Calculated properties

| crystal | symmetry | case | functional | remark | result |
|---|---|---|---|---|---|
| elemental silicon (Si) | Fd3̄m | interstitial Zn at the 90° Shockley partial, Burgers vector 1/6⟨112⟩, line along ⟨110⟩, glide plane (111), core structure: glide set, with the single-period reconstruction, one defect per 15.4 Å of line | r2SCAN meta-GGA | this method missed its lab check; the clean core has a lower form, which was corrected for | defect–dislocation interaction energy, attraction counted as positive, Fermi energy 0.08 eV above the valence band edge 0.72 eV; defect–dislocation interaction energy, attraction counted as positive, Fermi energy 0.59 eV above the valence band edge 0.99 eV |
| amorphous SiO2 with 4.1 OH per nm² | - | band of the symmetric C-H stretch of CH2 bonded to two C (mixed with the symmetric C-H stretch of CH3 bonded to C; one mode per cell) at the reacting site before the step O-H* + O-Si(nPr)Cl2* → (O)2Si(nPr)Cl* + HCl (earlier: Si(nPr)Cl3 binds at O-H and loses Cl as HCl), 1.5 nm² cell | DFT (PBEsol) | not checked against measurements; one small patch, and a learned potential made the glass | IR band intensity per simulation cell (electric field along the surface normal) 0.7 km/mol |
| surface-hydroxylated m-HfO₂(1̄11) (2.3 OH_t and 2.3 OH_br per nm²) | - | Fe atom (in C4FeO4; bonded to 4 C, and to O of the surface) of the adsorbed product of the step Fe(CO)5 → Fe(CO)4* + CO, coverage 0.76 per nm² | r2SCAN ΔSCF on r2SCAN+rVV10 geometries | not checked against measurements; the product may have lower forms; less sure, as electrons probably drifted into a level that the hole pulls down; less sure for a transition metal in a compound | Fe 2p3/2 binding energy shift relative to Fe bonded to 5 C in gas-phase Fe(CO)₅ -1.61 eV; Fe 2p3/2 core-level shift minus its initial-state part, relative to Fe bonded to 5 C in gas-phase Fe(CO)₅ -1.10 eV |
| amorphous hydrogenated silicon carbonitride (a-SiCN:H) containing 21 at.% hydrogen (Si₄₆N₃₂C₂₆H₂₈ model) | - | reaction Si-H + H2 → Si-H + H2 of one molecule with one Si-H bond, at one 1.46 Å bond picked for a low product, with the attacked Si bonded to 1 H, 2 N and 1 C, and the leaving H to 1 Si | transition-state theory on r2SCAN+rVV10 | not checked against measurements; the glass is a bond-switching model; other bonds change too; this glass's gap and easiest reactions may be those of defects; no tunnelling or back reaction | log10 of the first-order rate constant in s⁻¹ at 400 °C for a molecule adjacent to the bond -9.4; log10 per-bond rate (s⁻¹, equilibrated with 1 bar of gas, 400 °C) -11.3; log10 of the first-order rate constant in s⁻¹ at 900 °C for a molecule adjacent to the bond -1.7; log10 per-bond rate (s⁻¹, equilibrated with 1 bar of gas, 900 °C) -3.7 |
| (0001) face of beta-Si₃N₄ carrying 6.0 NH₂ sites and 6.0 NH sites per nm² | - | band of the rock of CH3 bonded to O (4 modes per cell) at the reacting site after the step N-H* + SiPh(OMe)3 → N-SiPh(OMe)2* + MeOH, 1.5 nm² cell | DFT (PBEsol) | not checked against measurements; the product may have lower forms | IR band intensity per simulation cell (electric field along the surface normal) 10 km/mol |
| NF3 adsorbed on W(110), with half a layer of O in threefold hollows (2×1) | - | coverage 0.88 per nm², intact | vdW-DF2 | not checked against measurements; at best metastable, as a reacted form is lower in r2SCAN+rVV10 | adsorption energy E_ads (negative = exothermic) -0.19 eV |
| bixbyite indium sesquioxide | Ia3̄ | P substitutional on O, charge +2, spin 1/2, about C1 symmetry, nucleus: In with 4 O at 2.07 to 2.17 Å and 1 P at 2.36 Å, 2.36 Å from the atom with the most spin | r2SCAN on HSE06 geometries | this charge is never the stable one | e²Qq/h of ¹¹⁵In -170 MHz; atomic spin population (Voronoi partitioning) 0.005 electrons |
| cubic diamond (carbon) | - | substitutional Zn, net spin 3 μB at charge +1 and 2 μB at charge 0 | HSE06 hybrid DFT | the spin is unsure | mass-weighted displacement ΔQ between charge states +1 and 0 0.57 amu^½ Å; largest atomic displacement between the +1 and 0 charge states 0.05 angstrom |
| CaF2 | Fm-3m | interstitial Co, in the lowest form on its migration path | DFT (PBEsol) | the supercell may bias an open shell's anisotropy; not checked against measurements | lowest diagonal component of the elastic dipole tensor in its principal axes, for charge state +1 and a Fermi level at the valence band edge (positive if it swells the crystal) 3.4 eV; intermediate principal double-force moment of the defect (elastic dipole, positive = expansive), charge +1, Fermi level at the top of the valence band 3.4 eV; largest elastic dipole eigenvalue at charge +1, Fermi energy at the valence-band maximum (positive if the lattice expands) 9.1 eV |
| a-GaZnO (Ga:Zn = 2:1) | - | O atom (bonded to 2 Ga and 1 Zn; 3.63 Å from the defect) at an O vacancy holding one H (charge -1; as H on metal; the missing O was bonded to 2 Ga and 1 Zn; nearest metals Ga at 1.8 Å, Ga at 1.9 Å, Ga at 3.1 Å, Ga at 3.1 Å and Zn at 3.3 Å) | HSE06 on r2SCAN geometries | such values missed their lab check; a learned potential made the glass; metals trap two of the electrons | electric quadrupole coupling constant C_Q of the O-17 nucleus 5.34 MHz |
| fcc Ir Σ3(111)[11̄0] symmetrical tilt grain boundary with Ru solute | - | one solute atom per 0.77 nm² | RPBE | the same calculation in r2SCAN missed its lab check | energy change on moving the solute from a substitutional site in bulk Ir to the most stable segregation site -0.03 eV |
| a-InGaO (In:Ga = 1:2) | - | O atom (bonded to 2 In and 2 Ga; 2.79 Å from the defect) at interstitial H (charge -1; as H on metal; nearest metals In at 1.8 Å, In at 1.9 Å, Ga at 2.6 Å, Ga at 3.0 Å and Ga at 3.1 Å) | LAK on r2SCAN geometries | such values missed their lab check; a learned potential made the glass; usually not the lowest form at this charge; includes a lasting rearrangement of the glass | electric quadrupole coupling constant C_Q of the O-17 nucleus -2.85 MHz |